First-principles data

| crystal | space group | functional | cell volume per atom [Å³ per atom] |
|---|---|---|---|
| CuNbCl6 | R3, No. 146 | r2SCAN+rVV10 | 23.9 |